Simulation summary

CdBiSb in P3m1, (11-20) surface, 12.8 Å film / DFT (r2SCAN) / electronic DOS in a window of about ±0.2 eV centered on the Fermi energy 0.420 states/eV per atom
Zn₂Hg₃Cd₂Te₇ in Cm, #8, neutral Te vacancy (site 3 of 7), 42-atom cell, from the pure elements / r²SCAN+D3(BJ)+SOC (remark: doubtful: it includes the strain energy of another functional's geometry) / defect formation enthalpy ΔHf 2.1 eV
SnTaTi₂ in P4₂/mmc, #131, neutral Ti antisite on the Ta site, 32-atom cell / hybrid DFT (HSE06) / electronic DOS in a window of about ±0.4 eV centered on the Fermi energy 1.111 states/eV per atom
HfNi₂Ge₂(100) surface in P4/nmm, #129, 3.8 Å film / r²SCAN+rVV10 / electronic DOS in a window of about ±0.2 eV centered on the Fermi energy 0.619 states/eV per atom
CoKCl₃(101̄0) surface in P6₃/mmc, #194, 5.9 Å film / SCAN+rVV10 / maximum atom-resolved spin moment 2.642 Bohr magnetons
Ti2TaRu6Al3 in P-3m1, (10-10) surface, 11.1 Å film / PET-OMat-S (machine-learned potential) / surface energy γ 2.6 J/m²
TaNb4Fe in C2/m / HSE12s (remark: doubtful) / average volume per atom 17 Å3/atom
ordered LaCd₀.₅Zn₀.₅AsO in P4̄m2, #115, neutral Zn vacancy, 32-atom cell, from the pure elements / DFT-PBEsol (remark: doubtful) / defect formation enthalpy ΔHf 1.2 eV
InPd₃ in P6₃/mmc, #194 / rev-vdW-DF2 / computed VBM–CBM gap 0.0 eV
Mo₃TiTe₈ in Pmm2, #25 / rVV10 / electronic DOS in a window of about ±0.4 eV centered on the Fermi energy 0.476 states/eV per atom
Sn₃GaMg₄ in P4/mmm, #123, neutral Sn self-interstitial, 32-atom cell, from the pure elements / WC (remark: doubtful: it includes the strain energy of another functional's geometry) / defect formation enthalpy ΔHf 0.9 eV
Sn₂BaTe₃(110) surface in Pmc2₁, #26, 8.2 Å film / DFT (LDA) / valence band maximum below the vacuum level 4.5 eV